MgZrN2 (space group I41/amd), Ni incorporated on the Zr sublattice (NiZr) | r2SCAN with HSE06 band edges (remark: further charges may be stable) | 0–0 transition energy for hole capture starting from charge state -1 0.82 eV | relaxation energy for hole capture in charge state -1 0.43 eV | average vibrational quantum for hole capture by a center of charge -1 56 meV | lower-bound estimate of the Huang–Rhys parameter S for hole trapping in charge state -1 7.7 | classical nonradiative hole-trapping barrier (defect charge -1 before capture) 0.09 eV
Ni3Ti-type ZrPd3, single manganese impurity atom | r2SCAN meta-GGA (remark: it replaces Zr) | ΔH_sol at saturation -0.55 eV | volume change ΔV -4.4 Å³ per solute atom | impurity magnetic moment 4.4 μB
LaNi(010) surface (space group Cmcm), top layer La, then Ni | r2SCAN meta-GGA | mean of the two principal surface stresses (tension positive) 1.2 N/m
SrMg2Bi2 (space group P-3m1), missing Bi atom (VBi) | HSE06 hybrid DFT | E(+/0) - E_VBM 0.99 eV | E_CBM - E(+/0) 0.14 eV